DFT results

Compound, Symmetry, Method, Result
LiNdMg2, Fm-3m, DFT (r2SCAN), formation energy -0.02 eV per atom
MgHfTa2O6, P1, DFT (PBE), density 9.38 g/cm³; cohesive energy 6.78 eV/atom; states at Fermi level 0.08 per eV per atom
MnFeAl, P3m1, DFT (r2SCAN), net magnetic moment 1.97 μB per atom
BaSb, C2/m, derived from the RPA on formation and cohesion (on PBEsol's orbitals), formation energy of a compound per Ba atom by the RPA -2.21 eV
EuCdO2, R-3m, DFT (r2SCAN), formation energy -2.12 eV per atom
Rb2AgCl4, I4/mmm, hybrid DFT (HSE06), formation energy -1.35 eV per atom
NaZn2GaSe4, R-3m, hybrid DFT (HSE06), calculated least direct gap 2.00 eV
Na2CuF4, P21/c, DFT (r2SCAN), density 3.66 g/cm³; energy above competing phases -17 meV/atom; cohesive energy 3.88 eV/atom
CoAuSe2Br4, Fdd2, r2SCAN+rVV10, formation energy -0.27 eV per atom
Hf5Si3, P63/mcm, DFT (r2SCAN), volume 18.3 Å³ per atom
NaB2F7, P21, DFT (PBE), net magnetic moment 0.00 μB per atom
Sc3Nb2Si4, P21/c, DFT (r2SCAN), net magnetic moment 0.00 μB per atom
Ba2MgTeO6, Fm-3m, G0W0 with spin-orbit coupling, calculated band gap 4.73 eV
Cr2SiO5, I41/amd, DFT (r2SCAN), bulk modulus 211 GPa
K2OsTaO6, Imma, r2SCAN+rVV10, largest altermagnetic splitting 0.20 eV; mean altermagnetic splitting 0.032 eV; lead of the best altermagnetic order over the best other 2.2 meV per magnetic atom
CsCuCl2, P3221, r2SCAN+rVV10, net magnetic moment 0.00 μB per atom